alpha-PbO2-type titania, under uniaxial strain of +0.8% in the [001] direction by GFN1-xTB (tight binding) => min. optical phonon freq. at Γ (imag. as negative) 135.8 cm-1
tetragonal IrLuKO4 (space group No. 107) by vdW-DF-cx => min. optical phonon freq. at Γ (imag. as negative) -69.21 cm-1
NiAl2 (space group Immm), -1.6% biaxial strain in the (001) plane by r²SCAN => min. optical phonon freq. at Γ (imag. as negative) 212.7 cm-1
2H-silver cobalt oxide, +2.25% isotropic strain within the (0001) plane by PBEsol => min. optical phonon freq. at Γ (imag. as negative) 43.42 cm-1
Na3As-type sodium phosphide, same cell size and shape as Na3As by LDA => min. optical phonon freq. at Γ (imag. as negative) 89.88 cm-1
1T-niobium ditelluride (space group No. 164), under biaxial strain of +3% in the (0001) plane, other dimensions fixed by PBE+D3(BJ) => min. optical phonon freq. at Γ (imag. as negative) 109.2 cm-1
tetragonal AuLiO (space group No. 139) by r²SCAN+D3(BJ)-ATM => min. optical phonon freq. at Γ (imag. as negative) 52.93 cm-1
orthorhombic Al4TaZr (space group No. 74) by MACE-MPA-0 (machine-learned potential) => min. optical phonon freq. at Γ (imag. as negative) 75.84 cm-1
rhombohedral SnHfZn2O6 (space group No. 146) by MACE-MPA-0+D3(BJ) (machine-learned potential) => min. optical phonon freq. at Γ (imag. as negative) 49.10 cm-1
Bi2Te3 (bismuth(III) telluride), 2D form by PW91 => min. optical phonon freq. at Γ (imag. as negative) 36.75 cm-1
monoclinic Fe4TaLaSi4 (space group No. 12) by SevenNet-0 (machine-learned potential) => min. optical phonon freq. at Γ (imag. as negative) 62.72 cm-1
monoclinic Ni2PtCoSi4 (space group No. 6) by SevenNet-l3i5 (machine-learned potential) => min. optical phonon freq. at Γ (imag. as negative) 94.84 cm-1
Cs2Ga2SO3 (space group R-3m) by SevenNet-0 (machine-learned potential) => min. optical phonon freq. at Γ (imag. as negative) -153.8 cm-1
In2Ga2N3As (space group Pm) by PBE => min. optical phonon freq. at Γ (imag. as negative) 71.08 cm-1
wurtzite GaAs (space group P63mc) by PBE => min. optical phonon freq. at Γ (imag. as negative) 55.75 cm-1
hexagonal close-packed iridium, -3% isotropic strain within the (0001) plane by SevenNet-0 (machine-learned potential) => min. optical phonon freq. at Γ (imag. as negative) 52.32 cm-1
Fe2SeS (space group P-6m2), on the lattice of Ti2SeS by PBE => min. optical phonon freq. at Γ (imag. as negative) 114.4 cm-1
1T-vanadium ditelluride (space group No. 164) by PBE+D3(BJ) => min. optical phonon freq. at Γ (imag. as negative) 108.7 cm-1
tetragonal ordered Ga0.5Al0.5Sb (space group No. 115), -1% isotropic strain within the (001) plane by RPBE => min. optical phonon freq. at Γ (imag. as negative) 61.18 cm-1
monoclinic Ta5O12 (space group No. 5) by PBE => min. optical phonon freq. at Γ (imag. as negative) 53.66 cm-1
Na2CO3 (space group C2/m), -1.5% biaxial strain in the (001) plane by PBE => min. optical phonon freq. at Γ (imag. as negative) -80.20 cm-1, ε_∞ (isotropic average) 2.330, long-wavelength refractive index n_∞ averaged over polarisation directions 1.526 [lab value: unstrained Na2CO3 (C2/m): refractive index 1.535 (powder)]
wurtzite cadmium selenide, under uniaxial strain of +1.5% in the [11-20] direction by LDA => min. optical phonon freq. at Γ (imag. as negative) 29.89 cm-1
Ta2ZrN3 (space group P-62m), on the lattice of Ta2NbN3 by PBE => min. optical phonon freq. at Γ (imag. as negative) 173.0 cm-1
tetragonal SiS2 (space group I-42d) by PBEsol => min. optical phonon freq. at Γ (imag. as negative) 114.4 cm-1
orthorhombic Pb2CGe (space group No. 31) by PET-OMAD-S (machine-learned potential) => min. optical phonon freq. at Γ (imag. as negative) 29.71 cm-1
rhombohedral Cu3Pt2 (space group No. 166) by MEAM (force field) => min. optical phonon freq. at Γ (imag. as negative) 55.33 cm-1
hexagonal TlScS2 (space group No. 194), under biaxial strain of +2.4% in the (10-10) plane, other dimensions fixed by PBE => min. optical phonon freq. at Γ (imag. as negative) 26.37 cm-1, ε_∞ (isotropic average) 8.402, long-wavelength refractive index n_∞ averaged over polarisation directions 2.899
tetragonal MgKSb (space group No. 129) by PBE => min. optical phonon freq. at Γ (imag. as negative) 73.41 cm-1
rhombohedral Sn2Ag3Co3 (space group No. 160) by MACE-MPA-0 (machine-learned potential) => min. optical phonon freq. at Γ (imag. as negative) 58.27 cm-1
tetragonal Pd3Pt3Sb2 (space group No. 119) by MACE-MPA-0 (machine-learned potential) => min. optical phonon freq. at Γ (imag. as negative) 44.44 cm-1
L10 FePt (space group No. 123) by EAM (force field) => min. optical phonon freq. at Γ (imag. as negative) 161.0 cm-1
trigonal ZnBeSeTe (space group No. 156), under biaxial strain of +1.5% in the (0001) plane, other dimensions fixed by PBE => min. optical phonon freq. at Γ (imag. as negative) 59.60 cm-1